DFT results

Task: estimate the optB86b-vdW result for Nb1 S4 Te4 W3 (Pm, #6) (+1.2% biaxial strain in the (010) plane).
Answer: mean density of states in a window of roughly ±0.4 eV centred on EF 0.352 states/eV per atom

Task: estimate the PBE result for Cr3 P1 (I-42m, #121).
Answer: mean density of states in a window of roughly ±0.4 eV centred on EF 1.051 states/eV per atom

Q: What does PBEsol give for CaCr4S8 (R-3m) (no spin) (remark: doubtful)?
A: The mean density of states in a window of roughly ±0.4 eV centred on EF is 0.919 states/eV per atom.

Q: What does LDA give for C1 N1 Nb2 (Fd-3m, #227)?
A: The mean density of states in a window of roughly ±0.4 eV centred on EF is 0.360 states/eV per atom.